First-principles data

compound & space group & system & theory & remark & result \\
\hline
hydroxylated w-ZnO(0001) with a bridging OH coverage of 5.6 nm⁻² & - & C atom (in C5H14NOSn; bonded to H, 2 C and Sn) of the adsorbed product of the step O-Sn(iPr)(NMe2)2* + H2O → O-Sn(iPr)(NMe2)(OH)* + HNMe2 (earlier: Sn(iPr)(NMe2)3 binds at O-H and loses NMe2 as HNMe2), surface coverage 0.92 nm⁻² & r2SCAN on r2SCAN+rVV10 geometries & the slab has an unscreened polarization field; the product may have lower forms & ground-state partial charge on C from Bader analysis -0.29 e; Q$_{Bader}$ of C (final state, incl. core-hole charge) -1.15 e; core-hole-induced increase in the adsorbate's Bader electron count (overestimates CT) 0.26 \\
the gas-phase protolysis Hf(CH3O)4 + CH3CH2OH → Hf(CH3CH2O)(CH3O)3 + CH3OH & - & - & r2SCAN-D4//ωB97X-D3(BJ) & the same calculation in ωB97M-V missed its lab check on activation energies; the saddle lies below the separated products & H(TS) − H(separated reactants) at 298 K on the singlet (S = 0) surface -30.5 kJ mol⁻¹ \\
wurtzite GaN & - & manganese–lithium defect pair ($\mathrm{Mn_{Ga}}$–$\mathrm{Li_{Ga}}$), charge +1, spin 1/2, about Cs symmetry, nucleus: Ga with 4 N at 1.92 to 2.03 Å, 3.2 Å from the atom with the most spin, mean of 2 alike & PBEsol on HSE06 geometries & the ground state is unsure; may not be the lowest state of this charge; may be spin-contaminated & C$_{Q}$(⁶⁹Ga) 23.2 MHz; atomic spin population (Voronoi partitioning) 0.010 electrons \\
corundum (Al$_{2}$O$_{3}$) & - & cobalt in an interstitial position ($\mathrm{Co_{i}}$), charge +2, spin 3/2, about Ci symmetry, nucleus: O with 4 Al at 1.90 to 2.09 Å and 1 Co at 1.98 Å, 1.98 Å from the atom with the most spin, mean of 2 alike & hybrid DFT (HSE06) & - & oxygen-17 hyperfine interaction tensor eigenvalue closest to zero -8.79 MHz; ¹⁷O principal hyperfine coupling constant (middle by magnitude) -11.5 MHz; ¹⁷O HFC principal value A$_{ii}$ (greatest in magnitude) -21.4 MHz; core correction A$_{1c}$ to the ¹⁷O Fermi-contact hyperfine coupling 2.94 MHz \\
single W atom adsorbed on Cu(111) at a biaxial strain of −3% & - & - & RPBE & not checked against measurements & E$_{a}$ for hopping along the fast-diffusion direction 0.028 eV \\
C & Fd-3m & titanium on a lattice site ($\mathrm{Ti_{C}}$), charge +1, spin 1/2, about C1 symmetry, nucleus: Ti with 12 C at 1.81 to 2.61 Å, part of the defect and with the most spin & PBEsol on HSE06 geometries & - & atomic spin population (Voronoi partitioning) 0.151 electrons \\
gaseous Ir(dmae)2 & - & name: bis(2-dimethylaminoethoxo)iridium & G0W0@ωB97X-D3(BJ)//ωB97X-D3(BJ) & not checked against measurements & binding energy of the occupied level numbered 25 from the HOMO, degenerate sets counted once 20.9 eV; binding energy of the occupied level numbered 26 from the HOMO, degenerate sets counted once 23.1 eV; binding energy of the occupied level numbered 27 from the HOMO, degenerate sets counted once 23.5 eV; binding energy of the occupied level numbered 28 from the HOMO, degenerate sets counted once 28.6 eV; binding energy of the occupied level numbered 29 from the HOMO, degenerate sets counted once 29.3 eV; binding energy of the occupied level numbered 30 from the HOMO, degenerate sets counted once 29.5 eV \\
SiICH$_{3}$ on the Si/Ti-terminated C54 TiSi$_{2}$(131) surface (a < b < c setting) & - & - & rev-vdW-DF2 & - & shortest bond from adsorbate Si to surface Si 2.39 Å; shortest adsorbate-to-substrate Si–Ti bond distance 2.57 Å; shortest adsorbate-to-substrate I–Ti bond distance 2.85 Å; length of the C–H bond in the adsorbed state 1.10 Å; length of the C–Si bond in the adsorbed state 1.90 Å; length of the Si–I bond in the adsorbed state 2.69 Å \\
non-crystalline ZnSnO$_{3}$ & - & one H2O molecule, deepest energy well in a single cell, centered 2.42 Å from the closest atom of the undisturbed matrix, with a closest contact of 1.71 Å between H and O & PBE0-D3(BJ) on r2SCAN+rVV10 geometries & not checked against measurements; a learned potential made the glass; for the intact gas, which may also react with the glass; the energy may include a settling of the glass; a lower site may be missing & E(host + dissolved gas) − E(host) − E(free gas) -0.35 eV \\
V_N near the Si$_{3}$N$_{4}$/Al$_{0.25}$Ga$_{0.75}$N interface on the polar faces of Al$_{0.25}$Ga$_{0.75}$N & - & 5.8 Å into the Al0.25Ga0.75N from interface 2, the N face, (000-1), of Al0.25Ga0.75N against Si3N4, total charge +2, reaction: H in the N vacancy → the vacancy + H on a nearby anion & HISS & one path at one site in one model; the products have a lower arrangement; not checked against measurements & reverse energy barrier 0.85 eV; energy of the final state relative to the initial state 1.65 eV \\
Rh(CH$_{2}$CHCH$_{2}$)(CO)$_{2}$ adsorbed on the Al(CH$_{3}$)-precovered (4.0 nm⁻²), Al/Rh-terminated RhAl(110) surface & - & surface cell area 1.01 nm² & RPBE//rev-vdW-DF2 & the same calculation in rev-vdW-DF2 missed its lab check on clean surfaces; an adsorbed state may be short-lived & adsorption energy E$_{ads}$ (negative = bound) -0.42 eV; change in adsorption energy relative to the clean surface (positive = weaker binding) 1.04 eV \\
SiO$_{2}$ on (001)-oriented Si with 1.5% compressive biaxial strain applied & - & Si atom (bonded to 4 O at 1.53 to 1.68 Å; 1.5 Å from the defect's centre; 4.0 Å into the amorphous SiO2 from the interface) at an O dangling bond (backed by one Si) (charge -1; 5.4 Å into the amorphous SiO2 from the interface) in a stack & HSE06 ΔSCF & atoms' shifts narrowly missed their lab check; one small model of the interface; the frozen core made Si's shifts 12% too large in test molecules & defect-induced shift in the Si 2p binding energy of the same atom -2.75 eV \\
the reaction ZrBr4* + AlCl2* → AlBrCl2* + ZrBr3* on Al-terminated D023-ZrAl3(110) & - & - & rev-vdW-DF2 & this method puts whole depositions too far uphill & Δ$_{r}$E for separately adsorbed species 0.40 eV \\
a-SiO$_{2}$ (4.1 F/nm²) & - & surface Si atom (bonded to 4 O, and to N of the adsorbate; 3.0 Å below the adsorbate-free surface's top heavy atom) beside intact adsorbed (3-aminopropyl)triethoxysilane, surface coverage 0.69 nm⁻² & r2SCAN+rVV10 & one small patch, and a learned potential made the glass; the surface is metastable, as it has a lower form & d$_{min}$(Si–O) 1.66 Å; d$_{max}$(Si–O) 1.71 Å; substrate–adsorbate bond distance d(Si–N) 2.01 Å \\
S substituting for Si at the coincidence interface of tetragonal MoSi$_{2}$(110) with Ru(0001) & - & 1 solute per 1.24 nm², 7:19 surface unit cell match, twist angle 4.2°, Ru strain 1.6% and 1.3% & RPBE & not checked against measurements; an idealized interface, with no sites tried inside the Ru & solute segregation energy to the energetically preferred site from a substitutional site in bulk MoSi$_{2}$ (negative if bound) -1.10 eV \\
gas-phase reaction Mo(MeCp)(CO)(NO) + SiH(OSiH3)3 → MoH(Si(OSiH3)3)(MeCp)(CO)(NO) & - & second reactant: a molecular model of a hydride; surface modeled: silica & PW6B95-D3(BJ)//ωB97X-D3(BJ) & not checked against measurements; the bond is only partly broken in the product & enthalpy of reaction at 298 K -162.4 kJ mol⁻¹ \\
a shorted capacitor of wurtzite Al0.67Sc0.33N (0001) between Mo(110) electrodes & - & 8 cation planes thick, ordered alloy with zigzag chains of the rarer cation, bcc Mo strained to fit the film, abrupt single-domain model, with Pt in place of the metal of the electrode's first plane at its top interface, polarized toward the top interface & RPBE on r2SCAN+rVV10 geometries & not checked against measurements; an electrode reconstructed & shift of the electron Schottky barrier at the upper interface relative to the unmodified interface 0.17 eV \\
non-crystalline Si$_{4}$O$_{5}$N$_{2}$ & - & reaction Si-O + H2 → Si-H + H-O of one molecule with one Si-O bond, at one 1.65 Å bond picked for a low transition state and for a low product, with the attacked Si bonded to 2 O and 2 N, and the leaving O to 2 Si at an angle of 91° to the bond, with the molecule beside it, before it reacts & r2SCAN+rVV10 & a learned potential made the glass & interatomic distance from the attacked Si center to the leaving-group O 1.66 Å; Si–H attack distance (target atom to the attacking atom of the molecule) 2.23 Å; d(H_attacking–H_transferred) 0.74 Å; distance between the leaving O and the transferred H 2.37 Å \\
amorphous In-Ga oxide (In:Ga = 2:1) & - & O atom (bonded to 1 In and 2 Ga; 3.38 Å from the defect) at an O vacancy holding two H (charge +2; as one H on metal and a hydroxyl; the missing O was bonded to 2 In and 1 Ga; nearest metals Ga at 1.9 Å, In at 2.2 Å, In at 2.2 Å, In at 3.4 Å and In at 3.7 Å) & HSE06 on r2SCAN geometries & such values missed their lab check; a learned potential made the glass & ¹⁷O quadrupolar coupling constant C_Q 4.49 MHz \\
reaction CH$_{3}$OH* → CH$_{3}$O* + H* on Ru(10-15) precovered with 1.2 DMPD per nm² & - & 1.69 nm² cell, dmpd: 2,4-dimethylpentadienyl & RPBE//rev-vdW-DF2 & any barrier to entering the layer is left out & TS energy vs. gas-phase reactant 0.30 eV \\
m-ZrO$_{2}$ & - & rhodium substitutional on zirconium ($\mathrm{Rh_{Zr}}$), charge +1, spin 1, about C1 symmetry, nucleus: Rh with 6 O at 1.82 to 2.14 Å, part of the defect and with the most spin & hybrid DFT (HSE06) & transition-metal guests' couplings missed their lab check; the orbital term is left out, and may be large & Fermi contact hyperfine coupling of ¹⁰³Rh 38.2 MHz; anisotropic ¹⁰³Rh hyperfine constant b (A∥ = a + 2b) -10.7 MHz \\
Si2N2O & - & recoiling Si atom, sinoite structure, axes c < b < a, bonded to 3 N and 1 O, 200-atom cell at 0 K, kicked about 3° off the line of one of its bonds, towards that neighbour, 3° from pointing at a bonded neighbour, 97° from the c axis, on a line that passes 0.1 Å from the O atom 1.6 Å ahead, one trajectory after a recoil of 32.6 eV & HSE06 on r2SCAN geometries & not checked against measurements & trajectory's peak potential energy above that of the defect-free crystal 25.67 eV \\
cleavage of the Si-O bond in Si(CF$_{3}$)(OH)$_{2}$-OSiH$_{3}$ by aqueous OH⁻, a cluster model for low-k dielectrics and silane monolayers & - & 3 additional explicit water molecules, 1 M etchant, associative pathway, not the lowest path found & ωB97M-V/C-PCM//B3LYP-D4 & this method missed its lab check & activation free energy at 25 °C (largest rise from the reactants or any earlier minimum) 49.3 kJ mol⁻¹ \\
β-Ga$_{2}$O$_{3}$ & - & silicon–beryllium defect pair ($\mathrm{Si_{Ga}}$–$\mathrm{Be_{Ga}}$), global-minimum configuration found for each charge state & hybrid DFT (HSE06) & not checked against measurements & relaxation volume ΔV$_{rel}$ of the +1 charge state, Fermi energy at the valence band edge -10.7 Å3; relaxation volume (charge state +1, electron reservoir at the CBM) -3.3 Å3 \\